Bis(ethylcyclopentadienyl)ruthenium adsorbed on a full inhibitor layer of diethyl sulfide (bound by Et2S → C2H5S* + C2H5*; 2.2 per nm²), less one molecule per cell, on pristine (100) surface of TiN (surface cell area 1.78 nm²) was studied in optB88-vdW//r²SCAN+rVV10 (remark: not checked against measurements), where its molecular adsorption energy (negative if bound) equals -1.34 eV.
Within optB88-vdW//r²SCAN+rVV10, tricarbonyl(trimethylenemethane)ruthenium adsorbed on a full inhibitor layer of butyl(dimethylamino)dimethylsilane (bound by SiMe2(nBu)(NMe2) → SiC8H20N* + ½ H2; 1.9 per nm²) on bare ruthenium(0001) (surface cell area 1.57 nm²) (remark: not checked against measurements; it binds more strongly between the inhibitors) is found to have a molecular adsorption energy (negative if bound) of -0.64 eV.
Within r²SCAN+rVV10, MoCl5 adsorbed on a full inhibitor layer of 3-hexyne (bound by hexyne + H* → C6H11*; 2.8 per nm²), less one molecule per cell, on (0001) surface of wurtzite CoO bearing 5.7 bridging OH groups per square nanometre, representing cobalt native oxide (surface cell area 1.40 nm²) (remark: not checked against measurements; includes a rearrangement of the surface) is found to have a molecular adsorption energy (negative if bound) of -3.13 eV.
Within optB88-vdW//r²SCAN+rVV10, MoCl5 adsorbed on a full inhibitor layer of benzoic acid (bound by PhCOOH + OH* → C7H5O2* + H2O; 4.5 per nm²), less one molecule per cell, on a-Al2O3 (7.2 OH/nm²) (surface cell area 1.11 nm²) (remark: not checked against measurements; one patch of a glass that a learned potential made; the slab has a lower form) is found to have a molecular adsorption energy (negative if bound) of -0.97 eV.
Dicarbonyl(cyclopentadienyl)cobalt adsorbed on bare copper(111) (surface cell area 0.88 nm²) was studied in r²SCAN+rVV10 (remark: a structure isn't fully relaxed), where its molecular adsorption energy (negative if bound) equals -1.34 eV.
H2 adsorbed on Cu2O(100) with 5.6 bridging OH/nm² standing in for copper's native oxide, carrying the product of the reaction O-H* + MoF6 → O-MoF5* + HF (surface cell area 1.43 nm²) was studied in r²SCAN+rVV10 (remark: not checked against measurements; the precursor's own reaction is doubtful), where its molecular adsorption energy (negative if bound) equals -0.06 eV.
Within r²SCAN+rVV10, HfCl4 adsorbed on a full inhibitor layer of pinacolborane (bound by HBpin + H* → BC6H12O2* + H2; 3.3 per nm²) on a-HfO2 (6.7 OH/nm²) (surface cell area 1.19 nm²) (remark: not checked against measurements; one patch of a glass that a learned potential made) is found to have a molecular adsorption energy (negative if bound) of -0.44 eV.
Within HSE06-D3(BJ)//r²SCAN+rVV10, H2 adsorbed on a full inhibitor layer of octylphosphonic acid (bound by OctPO3H2 + OH* → PC8H18O3* + H2O; 4.1 per nm²) on a-SiO2 (4.1 OH/nm²) (surface cell area 1.45 nm²) (remark: r2SCAN+rVV10 missed its lab check on layers' densities and losses; one patch of a glass that a learned potential made; the reference surface relaxed to a lower form; the slab has a lower form) is found to have a molecular adsorption energy (negative if bound) of -0.05 eV.
Within r²SCAN+rVV10, H2 adsorbed on Si(100)-(2×1), with one H on each dimer atom, carrying the product of Mo(PhEt)2 → Mo(PhEt)* + PhEt (with further changes of bonds) (surface cell area 1.18 nm²) (remark: not checked against measurements; the precursor's own reaction is doubtful) is found to have a molecular adsorption energy (negative if bound) of -0.06 eV.
Bis(cyclopentadienyl)ruthenium adsorbed on hydroxylated wz-ZnO(0001) slab with a bridging OH surface density of 5.6 nm⁻² (surface cell area 1.08 nm²) was studied in rev-vdW-DF2//r²SCAN+rVV10 (remark: not checked against measurements; the polar slab has an unscreened field), where its molecular adsorption energy (negative if bound) equals -0.57 eV.
Within rev-vdW-DF2//r²SCAN+rVV10, TiCl4 adsorbed on a full inhibitor layer of acetylacetone (enol) (bound by Hacac + OH* → C5H7O2* + H2O; 2.0 per nm²) on amorphous TiO2 with 4.1 OH per nm² (1.46 nm² cell) (remark: not checked against measurements; one patch of a glass that a learned potential made) is found to have a molecular adsorption energy (negative if bound) of -0.91 eV.
Within r²SCAN+rVV10, tetrakis(dimethylamido)zirconium adsorbed on a full inhibitor layer of aniline (bound by aniline → C6H6N* + ½ H2; 2.7 per nm²), less one molecule per cell, on bare tungsten(110) (surface cell area 1.48 nm²) (remark: not checked against measurements; its electronic state is in doubt) is found to have a molecular adsorption energy (negative if bound) of -1.04 eV.
Tricarbonyl(1,3-cyclohexadiene)ruthenium adsorbed on disordered RuO2 layer on Ru(0001), with 3.8 OH per nm² (a model of ruthenium's native oxide) (1.57 nm² cell) was studied in r²SCAN+rVV10 (remark: not checked against measurements; a lower, reacted state exists; one patch of a glass that a learned potential made), where its molecular adsorption energy (negative if bound) equals -1.05 eV.
Within optB88-vdW//r²SCAN+rVV10, bis(cyclopentadienyl)ruthenium adsorbed on pristine (100) surface of TiC (surface cell area 1.21 nm²) (remark: not checked against measurements) is found to have a molecular adsorption energy (negative if bound) of -0.70 eV.
Within HSE06-D3(BJ)//r²SCAN+rVV10, (benzene)(1,3-cyclohexadiene)ruthenium adsorbed on hydroxylated monoclinic ZrO2(-111), with 4.5 bridging OH per nm² (1.33 nm² cell) (remark: not checked against measurements) is found to have a molecular adsorption energy (negative if bound) of -1.20 eV.
(tert-butyl)phosphine adsorbed on Si0.5Ge0.5(100)-(2×1) with the dangling bond of each dimer atom saturated by one H (surface cell area 1.22 nm²) was studied in ωB97M-V//r²SCAN+rVV10 (remark: not checked against measurements; one random arrangement of the alloy), where its molecular adsorption energy (negative if bound) equals -0.46 eV.
Within optB88-vdW//r²SCAN+rVV10, MoO2Cl2 adsorbed on a full inhibitor layer of octylphosphonic acid (bound by OctPO3H2 + NH2* → PC8H18O3* + NH3; 4.3 per nm²), less one molecule per cell, on non-crystalline Si3N4 with 4.3 surface NH2 and 4.3 surface NH per square nanometer (surface cell area 1.16 nm²) (remark: not checked against measurements; one patch of a glass that a learned potential made; the reference layer relaxed to a lower form; the slab has a lower form) is found to have a molecular adsorption energy (negative if bound) of -0.66 eV.
Tetrakis(tert-butoxo)hafnium adsorbed on SiC (4H polytype, (0001) surface, one OH bound to each top Si) (surface cell area 1.80 nm²) was studied in rev-vdW-DF2//r²SCAN+rVV10 (remark: not checked against measurements; on the hexagonally stacked one of this polytype's two terraces), where its molecular adsorption energy (negative if bound) equals -0.72 eV.
Within r²SCAN+rVV10, HfCl4 adsorbed on a full inhibitor layer of 3-hexyne (bound by hexyne → C6H9* + ½ H2; 3.2 per nm²), less one molecule per cell, on bare TaN(100) (cubic, distorted) (surface cell area 1.54 nm²) (remark: not checked against measurements; includes a rearrangement of the surface; it binds more strongly between the inhibitors; its electronic state is in doubt; the ideal slab's distortion is peculiar to this cell) is found to have a molecular adsorption energy (negative if bound) of -1.23 eV.
HfCl4 adsorbed on a full inhibitor layer of butanethiol (bound by BuSH → C4H9S* + ½ H2; 7.0 per nm²), less one molecule per cell, on bare Rh(111) (0.99 nm² cell) was studied in r²SCAN+rVV10 (remark: not checked against measurements; r2SCAN+rVV10's magnetism here may be an artefact; the reference layer relaxed to a lower form), where its molecular adsorption energy (negative if bound) equals -0.38 eV.
MoF6 adsorbed on a full inhibitor layer of butanal (bound by butanal → C4H7O* + ½ H2; 5.9 per nm²), less one molecule per cell, on bare molybdenum(110) (surface cell area 1.54 nm²) was studied in rev-vdW-DF2//r²SCAN+rVV10 (remark: not checked against measurements; it binds more strongly between the inhibitors; the adsorbed precursor is ionized, so this holds only at about one per cell), where its molecular adsorption energy (negative if bound) equals -1.41 eV.
H2O adsorbed on a full inhibitor layer of 3-hexyne (bound by hexyne + H* → C6H11*; 2.7 per nm²) on amorphous MoO3 with 4.1 OH/nm² (model of the native oxide on Mo) (surface cell area 1.46 nm²) was studied in optB88-vdW//r²SCAN+rVV10 (remark: r2SCAN+rVV10 missed its lab check on layers' densities and losses; one patch of a glass that a learned potential made), where its molecular adsorption energy (negative if bound) equals -0.91 eV.
HfCl4 adsorbed on a full inhibitor layer of aniline (bound by aniline → aniline*; 1.3 per nm²) on bare iridium(111) (surface cell area 1.59 nm²) was studied in optB88-vdW//r²SCAN+rVV10 (remark: not checked against measurements), where its molecular adsorption energy (negative if bound) equals -2.51 eV.
HfCl4 adsorbed on a full inhibitor layer of butylphosphonic acid (bound by BuPO3H2 → PC4H10O3* + ½ H2; 5.4 per nm²), less one molecule per cell, on bare cobalt(0001) (surface cell area 1.47 nm²) was studied in r²SCAN+rVV10 (remark: not checked against measurements), where its molecular adsorption energy (negative if bound) equals -0.45 eV.